{"compound": "hafnon (hafnium(IV) silicate)", "system": "point defect Ti_i", "method": "DFT-r2SCAN", "remark": "the spin is unsure; a lower state may be missing", "Ti local moment for q = +2 (PAW sphere) [μB]": 1.38, "Ti local moment for q = -1 (PAW sphere) [μB]": 0.88, "Ti local moment for q = -2 (PAW sphere) [μB]": 1.53}